Calculated properties

compound  case  functional  remark  result
(101)-oriented alpha-cristobalite SiO$_2$ with a silanol number of 4.9 OH/nm2 (all single silanols)  reaction O-SiCl3* + N2H4 → O-SiCl2(NHNH2)* + HCl (co-reactant's ligand exchange; following O-H* + SiCl4 → O-SiCl3* + HCl; the grafted Si is bonded to one O of the surface), simulation cell of area 1.63 nm²  HSE06-D3(BJ)//r2SCAN+rVV10  not checked against measurements  ΔE$_{ads}$ of the pre-reaction complex (negative when bound) -0.99 eV; E(separated products) − E(separated reactants) 0.04 eV; ΔE from infinitely separated reactants to infinitely separated products for the best of the sites tested -0.15 eV; pre-desorption reaction energy E$_{rxn}$ (vs. separated reactants) -0.41 eV; gaseous product desorption energy 0.45 eV
β-Si3N4(0001) with 6.0 NH2 and 6.0 NH per nm²  reaction Al-N-H* + Si2Cl6 → Al-N-Si(SiCl3)Cl2* + HCl (next cycle's ligand exchange; following N-H* + AlMe3 → N-AlMe2* + CH4 and then N-AlMe2* + NH3 → N-AlMe(NH2)* + CH4 and then N-AlMe(NH2)* + NH3 → N-Al(NH2)2* + CH4; the grafted Al is bonded to one N and two NH2 of the surface; SiCl3 = trichlorosilyl), 1.50 nm² cell  r2SCAN+rVV10  not checked against measurements  ΔE$_{ads}$ of the pre-reaction complex (negative when bound) -1.70 eV; E(separated products) − E(separated reactants) -0.47 eV; ΔE from infinitely separated reactants to infinitely separated products for the best of the sites tested -0.88 eV; pre-desorption reaction energy E$_{rxn}$ (vs. separated reactants) -1.46 eV; gaseous product desorption energy 0.99 eV
hydroxylated monoclinic ZrO$_2$ (001) with a bridging OH density of 7.5 nm⁻²  reaction O-H* + ZnEt2 → O-ZnEt* + C2H6 (first ligand exchange), simulation cell of area 1.07 nm²  HSE06-D3(BJ)//r2SCAN+rVV10  not checked against measurements  ΔE$_{ads}$ of the pre-reaction complex (negative when bound) -1.21 eV; E(separated products) − E(separated reactants) -2.09 eV; ΔE from infinitely separated reactants to infinitely separated products for the best of the sites tested -2.14 eV; pre-desorption reaction energy E$_{rxn}$ (vs. separated reactants) -2.30 eV; gaseous product desorption energy 0.21 eV
TiN(111), with a full layer of O in the places of the next N, and H on one O in three  reaction O-H* + AlMe3 → O-AlMe2* + CH4 (first ligand exchange), 0.93 nm² cell  rev-vdW-DF2//r2SCAN+rVV10  not checked against measurements  adsorption energy of the reactant before it reacts (negative values mean binding) -1.46 eV; energy of reaction between isolated reactants and isolated products -1.91 eV; E$_{rxn}$ at the most stable site found (separated products vs. separated reactants) -2.30 eV; pre-desorption reaction energy, from separated reactants to adsorbed products -2.05 eV; product desorption energy 0.14 eV
hydroxylated α-Al2O3(0001), with 15.3 bridging OH per nm²  reaction O-AlBr2* + H2O → O-AlBr(OH)* + HBr (co-reactant's ligand exchange; following O-H* + AlBr3 → O-AlBr2* + HBr; the grafted Al is bonded to one O and two OH of the surface), 1.37 nm² cell  HSE06-D3(BJ)//r2SCAN+rVV10  not checked against measurements  adsorption energy of the reactant before it reacts (negative values mean binding) -0.75 eV
clean Ge(111)-2×2 with adatoms  reaction PH2C(CH3)3(g) → PHC(CH3)3* + H* (dissociative adsorption; PHC(CH3)3 goes to the Ge rest atom and H to the Ge adatom) at an adatom and the nearest rest atom (bare Ge and bare Ge), 1.66 nm² cell  rev-vdW-DF2//r2SCAN+rVV10  not checked against measurements  adsorption energy of the reactant before it reacts (negative values mean binding) -0.61 eV; reaction energy ΔE, separated reactants → product -0.73 eV
(2×1) Si$_{0.5}$Ge$_{0.5}$(100) with one hydrogen atom chemisorbed on each atom of the surface dimers  etch step (*Si)GeF3 + HF(g) → *SiH + GeF4(g) (HF breaking the last Ge-Si back bond; once the site has reacted with 2 HF), scission of the 2.39 Å bond at the Ge with starting bonds Ge-F 1.73, 1.75, 1.75 Å and Ge-Si 2.39 Å, in-plane cell area 1.22 nm²  RPBE//r2SCAN+rVV10  not checked against measurements; one random arrangement of the alloy  ΔE$_{ads}$ prior to reaction (< 0 when bound) -0.14 eV
slab of Si(111) in which every first-layer atom is bonded to one OH  etch step (*Si)3Si(OH) + HBr(g) → (*Si)3SiBr + H2O(g) (HBr replacing OH), in-plane cell area of 1.15 nm²  HSE06-D3(BJ)//r2SCAN+rVV10 with a CCSD(T) cluster correction  not checked against measurements; a proton is already shared or passed in the adsorbed state  ΔE$_{ads}$ prior to reaction (< 0 when bound) -0.46 eV
clean bixbyite Y$_2$O$_3$(111) surface  etch step CH3Cl(g) → CH3 (on 1 O) + Cl (on 3 Y) (CH3Cl breaking its C-Cl bond), in-plane cell area of 1.94 nm²  HSE06-D3(BJ)//r2SCAN+rVV10  not checked against measurements  ΔE$_{ads}$ prior to reaction (< 0 when bound) -0.92 eV; ΔE (separated reactants → product) -3.27 eV
adsorbate-free GaAs(110)  reaction AsH3(g) → AsH2* + H* (dissociative adsorption; AsH2 goes to the Ga atom and H to the As atom) at two top atoms that face each other across a trough (bare Ga and bare As), surface supercell of 1.35 nm²  r2SCAN+rVV10  not checked against measurements  adsorption energy of the reactant before it reacts (negative values mean binding) -0.66 eV; reaction energy ΔE, separated reactants → product -0.45 eV
otherwise H-covered 4H-SiC(0001)  reaction H(g) + SiH2Cl* → SiH2* + HCl(g) (abstraction by a radical) at a surface Si atom, a neighbouring Si bears H, 0.98 nm² cell  RPBE//r2SCAN+rVV10  not checked against measurements  adsorption energy of the reactant before it reacts (negative values mean binding) 0.03 eV; energy of reaction between isolated reactants and isolated products -0.46 eV; pre-desorption reaction energy, from separated reactants to adsorbed products -0.42 eV; product desorption energy -0.05 eV
pristine anatase TiO$_2$(101)  ligand transfer O* + MoF6 → O-MoF5* + F*, which hands F to a top Ti atom (originally bonded to 5 O), cell area 1.55 nm²  RPBE//r2SCAN+rVV10  not checked against measurements  ΔE$_{ads}$ before reaction (negative if bound) 0.30 eV; ΔE$_{rxn}$ (separated reactants → product) -0.63 eV